DFT results

Within r²SCAN with HSE06 band edges, a Nb-on-Ga antisite defect (Nb_Ga) in Sr2GaNbO6 (I4/m) (remark: further charges may be stable) is found to have a charge-state transition level (+/2+) referenced to the VBM of 3.99 eV, a charge-state transition level (+/2+) under the CBM of 0.97 eV, a charge-state transition level (0/+) referenced to the VBM of 4.11 eV, a charge-state transition level (0/+) under the CBM of 0.85 eV, a charge-state transition level (-/0) referenced to the VBM of 4.25 eV and a charge-state transition level (-/0) under the CBM of 0.71 eV.

Within DFT-HSE06, Rb4PuO5 (I4/m) is found to have a calculated energy gap of 2.9 eV.

KTl2Pa3S8 (R3m) was studied in DFT-HSE06, where its calculated energy gap equals 0.3 eV.

the junction between In0.5Al0.3125Ga0.1875P and In0.1875Al0.1875Ga0.625As, (001) orientation, at the in-plane lattice constant of GaAs was studied in HSE06 + spin-orbit coupling, where its conduction band offset ΔEc (positive if lower in In0.5Al0.3125Ga0.1875P) equals -0.279 eV.